Computed values

According to r2SCAN-L, substitutional K on the Ba site in BaW₂O₆ (space group No. 12) (1 in every 4 substituted) (remark: doubtful: it includes the strain energy of another functional's geometry) has an energy of substitution of 3.22 eV.
According to optB88-vdW, a neutral missing Mg atom in MgSe₂ (space group No. 58) (24 atoms/cell) (remark: doubtful) has a total spin moment per cell of 0.000 Bohr magnetons.
At the GFN1-xTB (tight binding) level, a neutral missing Br atom in Ag₃BrI₂ (space group No. 8) (30 atoms/cell) shows a calculated largest energy gap near the Fermi level of 2.164 eV and a calculated HOMO-LUMO gap of 0.000 eV.
At the r²SCAN level, a neutral missing Cu atom (14-fold site) in CaCu₆As₂ (space group No. 123) (36 atoms/cell) shows an average nearest-neighbor outward relaxation at the defect site of -0.040 angstrom and a maximum atomic displacement in the host lattice of 0.118 angstrom.
At the LDA level, Pd substituting for Ni (site 2 of 2) in Ni2Cu2Al3 (space group R3m) (25% Pd) shows a density of states within about 0.4 eV of the Fermi energy of 0.495 states/eV per atom.
According to GGA-PBEsol, CsNa₂TaS₄ (space group No. 121) has a lattice parameter a of 7.220 angstrom, a c-axis lattice parameter of 8.816 angstrom, a crystal density of 3.527 g/cm3, a nearest-neighbor distance averaged over all atoms of 2.558 angstrom and a mean nearest-neighbor distance dNN(S) of 2.276 angstrom.
According to r²SCAN, Ga2STe2 (space group Cm) has a G_VRH of 18.54 GPa, an E_VRH of 45.44 GPa, a Poisson's ratio from the Hill-averaged bulk and shear moduli of 0.225, a vL (polycrystal) of 3.282 km/s, a polycrystalline transverse sound velocity of 1.954 km/s and an elastic Debye temperature θD of 209.2 K.
According to HISS, the RuIrCo₃(010) surface (space group No. 44) (7.1 Å slab) (remark: doubtful) has a work function Φ of 4.39 eV.